IGZO (R3m), N-for-O substitution (NO), ordered configuration, O site (3 Ga, 1 Zn neighbors), charge state q = 0, 1 unpaired e⁻, n_def = 1 × 10²⁰ cm⁻³; PBEsol (partly with r2SCAN force constants) + T-matrix and Boltzmann transport (remark: the same calculation in r2SCAN missed its lab check; leaves out scattering by the defect's spin or reorientation; the real, disordered material conducts heat much less well); mean phonon-defect scattering rate (0.5 THz): 0.0025 ns⁻¹; mean phonon-defect scattering rate (1 THz): 0.051 ns⁻¹; mean phonon-defect scattering rate (1.5 THz): 0.35 ns⁻¹; mean phonon-defect scattering rate (2 THz): 2.8 ns⁻¹; mean phonon-defect scattering rate (3 THz): 12 ns⁻¹; mean phonon-defect scattering rate (4 THz): 8.4 ns⁻¹